Calculated properties

compound  symmetry  system  functional  remark  result
AuCu(110)  I4$_1$/amd, tetragonal  12.0 Å film  r2SCAN  -  average DOS within approximately ±0.2 eV of the Fermi level 0.269 states/eV per atom
Ga$_2$Sr$_5$(001)  C2/c, monoclinic  4.0 Å film  r2SCAN+SOC  -  average DOS within approximately ±0.2 eV of the Fermi level 1.468 states/eV per atom
Mg2ScZn  P4mm  (110) surface, 4.4 Å film  HSEsol  -  average DOS within approximately ±0.2 eV of the Fermi level 0.568 states/eV per atom
Ge$_2$Ni$_2$Yb(100)  I4/mmm, tetragonal  8.0 Å film  HSE06  doubtful  average DOS within approximately ±0.2 eV of the Fermi level 0.416 states/eV per atom
La2SeSTe4  Amm2  sheet, 1 layer  rVV10  -  average DOS within approximately ±0.2 eV of the Fermi level 0.189 states/eV per atom
RhTi$_2$(001)  Cmcm, orthorhombic  6.5 Å film  r2SCAN+D3(BJ)-ATM  -  average DOS within approximately ±0.2 eV of the Fermi level 1.287 states/eV per atom
Ag$_2$Cu$_7$  P$\bar{3}$1m, trigonal  -  PBEsol  -  average DOS within approximately ±0.2 eV of the Fermi level 0.283 states/eV per atom; arithmetic mean of the Voigt and Reuss shear moduli 48.14 GPa; E$_{Hill}$ 130.7 GPa; C$_{11}$ 229.0 GPa; C$_{12}$ 124.5 GPa; C$_{13}$ 102.9 GPa
Co$_3$Ti$_4$(0001)  P6$_3$/m, hexagonal  8.4 Å film  vdW-DF-cx  -  average DOS within approximately ±0.2 eV of the Fermi level 1.101 states/eV per atom
AlY$_2$(010)  Pnma, orthorhombic  10.1 Å film  BEEF-vdW  -  average DOS within approximately ±0.2 eV of the Fermi level 1.157 states/eV per atom
TiCoNiZn  I-4m2  -  vdW-DF-C09  -  average DOS within approximately ±0.2 eV of the Fermi level 0.518 states/eV per atom; Fermi-surface average of v$_F$ 3.547 10⁵ m/s
Ga$_4$Ge$_2$Sc$_3$(10$\bar{1}$0)  P$\bar{6}$2m, hexagonal  17.8 Å film  r2SCAN+SOC  -  average DOS within approximately ±0.2 eV of the Fermi level 0.500 states/eV per atom
Cr$_3$N$_2$(0001)  R$\bar{3}$c, rhombohedral  7.1 Å film  HSE06  -  average DOS within approximately ±0.2 eV of the Fermi level 0.501 states/eV per atom